First-principles data

[r2SCAN+SOC] AlInSr2Se5 in Cmc2_1: SOC-induced valence-band spin splitting = 13 meV, linear-in-k valence-band spin-splitting parameter = 0.34 eV Å, conduction-band spin splitting = 0.00 meV, spin-splitting coefficient α_CB = 0.09 eV Å
[r²SCAN] BaInAlF6 in P3m1: in-plane (ab) hole effective mass = 1.7 m_0, c-axis hole effective mass = 7.6 m_0
[r²SCAN] La2SiP4 in P2_1/m: real part of the dielectric function at 633 nm = 10, imaginary part of the dielectric function at 633 nm = 4.5
[r²SCAN] FrBi4F13 in I-4: NN Bi–F separation = 2.15 Å, NN Fr–F separation = 2.90 Å
[r²SCAN] La3Au2Ge4 in C2/m: calculated E_gap = 0.0 eV
[r2SCAN+rVV10] Bi2In5Ca in Pbam: E_form = -0.2 eV atom⁻¹
[r2SCAN+rVV10] Bi2HgBa2 in Cmc2_1: density of states at the Fermi energy = 0.006 per eV per atom
[r2SCAN+rVV10] Bi2Ba6SbN in P2_1/c: V_zz at the Bi nucleus = -10.5 ×10²¹ V/m², η_Q(Bi) = 0.48, magnitude of C_Q(Bi) = 107 MHz, highest nuclear quadrupole resonance frequency of bismuth = 17.6 MHz, V_zz at the Sb nucleus = 6.34 ×10²¹ V/m², η_Q(Sb) = 0.56
[r²SCAN] Rh2ScNa3O6 in C2/m: mean atomic volume = 11 Å^3/atom
[r2SCAN+rVV10] SnBaOS in Pbcm: Bader volume averaged over Ba sites = 27.3 Å3, Bader volume averaged over Sn sites = 29.1 Å3, Bader volume averaged over O sites = 15.5 Å3, Bader volume averaged over S sites = 31.6 Å3
[r2SCAN+U shifted to the HSE06 gap] FeLi2Cs2O4 in P-1: calculated E_onset − E_g = 0.01 eV, direct-transition absorption onset at α = 10 × 10⁴ cm⁻¹ = 2.60 eV, optical absorption coefficient for vertical transitions at a wavelength of 589 nm = 0.00 per μm, η_max of an ideal 0.5 μm thick solar cell (direct transitions only) = 10.4 %
[r²SCAN] InAgMgSc in F-43m: intensity reflection coefficient at 450 nm = 45 %, intensity reflection coefficient at 550 nm = 42 %, intensity reflection coefficient at 633 nm = 49 %, intensity reflection coefficient at 650 nm = 50 %
[r²SCAN] Au6CaSb2 in C2/m: number of 5d electrons per gold atom in filled states = 9.7, gold 5d band centre (filled states only, Fermi level at zero) = -4.60 eV, number of 5s electrons per antimony atom in filled states = 1.8, antimony 5s band centre (filled states only, Fermi level at zero) = -9.57 eV, number of 5p electrons per antimony atom in filled states = 3.6, antimony 5p band centre (filled states only, Fermi level at zero) = -3.72 eV
[r²SCAN] RhCoHfMg in F-43m: B_0 = 138 GPa
[r²SCAN] Ni6Mg6Sr in Immm: number of 3d electrons per nickel atom in filled states = 9.1, nickel 3d band centre (filled states only, Fermi level at zero) = -1.49 eV
[HSE] YGdP2 in R-3m: calculated E_gap = 0.0 eV
[r²SCAN] Zn2Ga in I4/mmm: magnitude of C_Q(Ga) = 44.4 MHz, highest nuclear quadrupole resonance frequency of gallium = 22.2 MHz
[r²SCAN] Au3Mg4Ge in P4/mmm (remark: metallic, and in good metals electrons carry most of the heat): B/G = 3.25, compressional wave velocity = 3.60 km/s, transverse speed of sound = 1.68 km/s, average acoustic velocity = 1.89 km/s, θ_Debye = 215 K, minimal lattice thermal conductivity (k_min) = 0.57 W m-1 K-1
[r2SCAN+U+rVV10 shifted to the HSE06 gap] MnKBr3 in Pnma: static index of refraction (electronic only) = 1.85, optical dielectric constant = 3.43, optical constant n at 589 nm = 1.89, double refraction at long wavelengths = 0.014, optical birefringence at 589 nm = 0.016, Abbe no. = 32
[r²SCAN] AuRhCaSi2 in I-4m2: lightness (L*) = 75, CIE 1976 a* coordinate = 3, CIE 1976 b* coordinate = 13, chroma C* = 14
[r2SCAN+rVV10] BiIn2Hg in Fm-3m: bismuth 6s band centre (filled states only, Fermi level at zero) = -10.75 eV, number of 6p electrons per bismuth atom in filled states = 3.2, bismuth 6p band centre (filled states only, Fermi level at zero) = -2.90 eV
[r²SCAN] ZnCuTi in P-6m2: B_0 = 129 GPa
[r²SCAN] Al2PdNi2 in P4/mbm: NN Ni–Al separation = 2.38 Å, Pd–Pd nearest-neighbor distance = 2.68 Å
[r2SCAN+rVV10] La6As2TeSe3 in C2/m: E_form = -2.1 eV atom⁻¹